Computed values

| crystal | symmetry | system | functional | remark | result |
|---|---|---|---|---|---|
| wurtzite CdSe | P63mc | neutral Cd vacancy | r²SCAN+rVV10 | - | change in total cell magnetization due to one vacancy 0.00 μ_B |
| Rb2AgTaS4 | Fddd | - | r²SCAN+rVV10 | - | ΔH_f -1.21 eV per atom |
| Cu2Sn intermetallic | P6_3/mmc, no. 194 | (0001)-oriented surface | r²SCAN | perhaps lowered by a distortion | specific surface energy 0.12 J/m2 |
| Ta2Mn3Ru intermetallic | P6_3/mmc, no. 194 | - | r²SCAN | - | total magnetic moment per atom 0.00 μB per atom |